Simulation summary

A neutral Sr vacancy (site 1 of 3) in Sr3CaFe4O12 [Amm2] (40-atom cell, from the pure elements) was studied in PBEsol, where its energy of formation equals 7.93 eV.
Within LDA, a neutral As vacancy defect (site 2 of 6) in ordered In0.125Al0.875As [Pmm2] (relative to the pure elements, supercell of 32 atoms) (remark: doubtful: it includes the strain energy of another functional's geometry) is found to have an energy of formation of 4.40 eV.
Within HSE06, a neutral Au vacancy defect in AuBiCuIn [P3m1] (relative to the pure elements, supercell of 36 atoms) (remark: doubtful: it includes the strain energy of another functional's geometry) is found to have an energy of formation of 0.87 eV.
A neutral C interstitial in Au8CuSn2 [Immm] (33-atom cell, from the pure elements) was studied in rev-vdW-DF2 (remark: doubtful: it includes the strain energy of another functional's geometry), where its energy of formation equals 3.67 eV.
A neutral Pt vacancy defect in Pt2Sc3Zn9 [C2/m] (relative to the pure elements, supercell of 28 atoms) was studied in PET-MAD-S 1.6 (machine-learned potential), where its energy of formation equals 2.57 eV.
A neutral Ge vacancy defect in AtBrGe [P3m1] (relative to the pure elements, supercell of 27 atoms) was studied in rVV10 (remark: doubtful), where its energy of formation equals 1.99 eV.
A neutral Mn antisite on the Zn site in MnZn4Zr [F-43m] (relative to the pure elements, supercell of 24 atoms) was studied in HSE06 (remark: doubtful: it includes the strain energy of another functional's geometry), where its energy of formation equals -0.09 eV.
A neutral Pd antisite on the Bi site in AgBi2Pd9 [P4/mmm] (relative to the pure elements, supercell of 24 atoms) was studied in PBEsol, where its energy of formation equals 1.31 eV.
A neutral Hf-on-Ti antisite (site 1 of 4) in HfTi4NbN6 [P3m1] (48-atom cell, from the pure elements) was studied in r2SCAN+SOC (remark: doubtful: it includes the strain energy of another functional's geometry), where its energy of formation equals 0.27 eV.
Within vdW-DF-C09, a neutral S vacancy defect in BaO8S2Zn [P-3] (relative to the pure elements, supercell of 36 atoms) is found to have an energy of formation of 12.43 eV.
Within HSE06+D3(BJ), a neutral Pt vacancy defect (site 3 of 3) in Pt3SSe7Sn [P3m1] (relative to the pure elements, supercell of 48 atoms) (remark: doubtful: it includes the strain energy of another functional's geometry) is found to have an energy of formation of 4.45 eV.
Within PBEsol, a neutral Cs vacancy defect in cesium octahydridotriborate [Cmcm] (relative to the pure elements, supercell of 72 atoms) is found to have an energy of formation of 5.36 eV.